Computed values

[r²SCAN] orthorhombic Ca1 Mg4 Zn2 (1 3 1) surface [Cmmm, #65]: E_ad (intact H₂, r2SCAN) = -0.08 eV
[r²SCAN] Y4ZrN5 [I4/mmm], (001) surface: E_ad (intact H₂, r2SCAN) = -0.07 eV
[r²SCAN] Cu2Mn3O8 [C2/m], (100) surface: E_ad (intact H₂, r2SCAN) = -0.09 eV
[r²SCAN] trigonal Ge2 La1 Mg6 (011̄3) surface [P3̄m1, #164]: E_ad (intact H₂, r2SCAN) = -0.11 eV
[r²SCAN] tetragonal Ba1 Cu9 Si4 (0 0 1) surface [I4/mcm, #140]: E_ad (intact H₂, r2SCAN) = -0.06 eV
[r²SCAN] monoclinic aluminum orthotantalate (0 0 1) surface [C2/m, #12]: E_ad (intact H₂, r2SCAN) = -0.06 eV
[r²SCAN] rhombohedral C1 N2 O2 Ti5 (101̄10) surface [R3̄m, #166]: E_ad (intact H₂, r2SCAN) = -0.20 eV
[r²SCAN] tetragonal Al3 Au1 Ni4 (1 1 2) surface [P4/mmm, #123]: E_ad (intact H₂, r2SCAN) = -0.30 eV
[r²SCAN] ZrMoMn [Imma], (103) surface: E_ad (intact H₂, r2SCAN) = -0.42 eV
[r²SCAN] cubic Eu2 O7 Ru2 (1 1 1) surface [Fd3̄m, #227]: E_ad (intact H₂, r2SCAN) = -0.45 eV
[r²SCAN] hexagonal Co2 La1 (101̄1) surface [P6/mmm, #191]: E_ad (intact H₂, r2SCAN) = -0.13 eV
[r²SCAN] tetragonal Er1 Zn12 (1 0 1) surface [I4/mmm, #139]: E_ad (intact H₂, r2SCAN) = -0.26 eV
[r²SCAN] trigonal Ba1 Cu2 Ge1 S4 (101̄4) surface [P3₁21, #152]: E_ad (intact H₂, r2SCAN) = -0.09 eV
[r²SCAN] cubic Ga1 Gd3 O1 (1 0 0) surface [Pm3̄m, #221]: E_ad (intact H₂, r2SCAN) = -0.27 eV
[r²SCAN] rhombohedral ordered CdTe₀.₂₅S₀.₇₅ (112̄0) surface [R3m, #160]: E_ad (intact H₂, r2SCAN) = -0.06 eV
[r²SCAN] rhombohedral Be3 Ta1 (0001) surface [R3̄m, #166]: E_ad (intact H₂, r2SCAN) = -0.46 eV
[r²SCAN] monoclinic Ag1 Bi5 Nb4 O18 (1 5 0) surface [Cm, #8]: E_ad (intact H₂, r2SCAN) = -0.17 eV
[r²SCAN] C49 hafnium digermanide (0 1 0) surface: E_ad (intact H₂, r2SCAN) = -0.08 eV
[r²SCAN] Y3Cu2Al7 [R-3m], (02-21) surface: E_ad (intact H₂, r2SCAN) = -0.20 eV
[r²SCAN] MgTe [F-43m], (110) surface: E_ad (intact H₂, r2SCAN) = -0.10 eV
[r²SCAN] rhombohedral B2 Mg1 O6 Zr1 (101̄4) surface [R3̄, #148]: E_ad (intact H₂, r2SCAN) = -0.16 eV
[r²SCAN] YbNiH3 [Pm-3m], (110) surface: E_ad (intact H₂, r2SCAN) = -0.10 eV
[r²SCAN] monoclinic ordered Bi₂Se₀.₅S₂.₅ (0 0 1) surface [C2/m, #12]: E_ad (intact H₂, r2SCAN) = -0.06 eV
[r²SCAN] tetragonal Ca1 Pt2 Zn4 (1 0 0) surface [P4₂/mnm, #136]: E_ad (intact H₂, r2SCAN) = -0.09 eV